DFT results

1. gas-phase dissociation MoMeCl5 → MoCl5 + CH3: PBE0-D3(BJ)//ωB97X-D3(BJ) (remark: not checked against measurements) bond strength (BDE, 0 K) 0.40 eV
2. gas-phase dissociation Zn(OtBu)2 → Zn(OtBu) + OtBu: r²SCAN-D4//ωB97X-D3(BJ) (remark: not checked against measurements) bond strength (BDE, 0 K) 3.53 eV
3. gas-phase dissociation Si(OMe)3(OCH2CF3) → Si(OMe)3 + OCH2CF3: B2GP-PLYP-D3(BJ)//ωB97X-D3(BJ) (remark: not checked against measurements) bond strength (BDE, 0 K) 5.43 eV
4. reaction Rh(CO)3(g) → Rh(CO)2(g) + CO(g): B2GP-PLYP-D3(BJ)//ωB97X-D3(BJ) (remark: not checked against measurements) bond strength (BDE, 0 K) 1.46 eV
5. gas-phase dissociation BCl(NMe3) → B(NMe3) + Cl: ωB97M-V//ωB97X-D3(BJ) (remark: not checked against measurements) bond strength (BDE, 0 K) 4.94 eV
6. reaction CHCl2I(g) → CHClI(g) + Cl(g): CCSD(T)//ωB97X-D3(BJ) (remark: not checked against measurements) bond strength (BDE, 0 K) 3.11 eV
7. reaction CrO2(NH2)2(g) → CrO(NH2)2(g) + O(g): r²SCAN-D4//ωB97X-D3(BJ) (remark: not checked against measurements; the double hybrid and the other functionals disagree; a structure keeps a stray imaginary mode) bond strength (BDE, 0 K) 5.44 eV
8. gas-phase dissociation GeH(NMe2)2 → GeH(NMe2) + NMe2: r²SCAN-D4//ωB97X-D3(BJ) (remark: not checked against measurements) bond strength (BDE, 0 K) 1.26 eV
9. the gas-phase dissociation WO2(NH2) → WO2 + NH2: ωB97M-V//ωB97X-D3(BJ) (remark: not checked against measurements; spin-contaminated) bond strength (BDE, 0 K) 4.67 eV
10. the gas-phase dissociation GaH3(NCMe) → GaH3 + MeCN, NCMe: acetonitrile: r²SCAN-D4//ωB97X-D3(BJ) (remark: not checked against measurements) bond strength (BDE, 0 K) 0.65 eV
11. gas-phase dissociation GaMeF2 → GaMeF + F: r²SCAN-D4//ωB97X-D3(BJ) (remark: not checked against measurements) bond strength (BDE, 0 K) 5.41 eV
12. gas-phase dissociation SiMe2(NiPr2) → SiMe(NiPr2) + CH3: B2GP-PLYP-D3(BJ)//ωB97X-D3(BJ) (remark: not checked against measurements) bond strength (BDE, 0 K) 2.02 eV
13. the gas-phase dissociation GaMe2(PH3) → GaMe(PH3) + CH3: ωB97M-V//ωB97X-D3(BJ) (remark: not checked against measurements) bond strength (BDE, 0 K) 1.49 eV
14. reaction CH2I2(g) → CHI2(g) + H(g): CCSD(T)//ωB97X-D3(BJ) (remark: not checked against measurements) bond strength (BDE, 0 K) 4.07 eV
15. gas-phase dissociation CoMe(CO) → Co(CO) + CH3: CCSD(T)//ωB97X-D3(BJ) (remark: not checked against measurements) bond strength (BDE, 0 K) 2.81 eV
16. gas-phase dissociation GeH2Ph → GeH2 + Ph: ωB97M-V//ωB97X-D3(BJ) (remark: not checked against measurements) bond strength (BDE, 0 K) 2.58 eV
17. the gas-phase dissociation BH3(AsH3) → BH2(AsH3) + H: CCSD(T)//ωB97X-D3(BJ) (remark: not checked against measurements) bond strength (BDE, 0 K) 4.04 eV
18. gas-phase dissociation Ta(NtBu)(NMe2)3 → Ta(NtBu)(NMe2)2 + NMe2: PBE0-D3(BJ)//ωB97X-D3(BJ) (remark: not checked against measurements) bond strength (BDE, 0 K) 3.87 eV
19. reaction CH2FCl(g) → CH2Cl(g) + F(g): r²SCAN-D4//ωB97X-D3(BJ) (remark: not checked against measurements) bond strength (BDE, 0 K) 4.52 eV
20. reaction NbI5(g) → NbI4(g) + I(g): B2GP-PLYP-D3(BJ)//ωB97X-D3(BJ) (remark: not checked against measurements) bond strength (BDE, 0 K) 1.75 eV
21. reaction WBr5(g) → WBr4(g) + Br(g): PBE0-D3(BJ)//ωB97X-D3(BJ) (remark: not checked against measurements) bond strength (BDE, 0 K) 2.09 eV
22. the gas-phase dissociation GeOBr2 → GeOBr + Br: r²SCAN-D4//ωB97X-D3(BJ) (remark: not checked against measurements) bond strength (BDE, 0 K) 2.72 eV
23. reaction SF2Cl(g) → SF2(g) + Cl(g): r²SCAN-D4//ωB97X-D3(BJ) (remark: not checked against measurements) bond strength (BDE, 0 K) 1.58 eV
24. gas-phase dissociation AlMe(OH) → Al(OH) + CH3: CCSD(T)//ωB97X-D3(BJ) (remark: not checked against measurements) bond strength (BDE, 0 K) 1.36 eV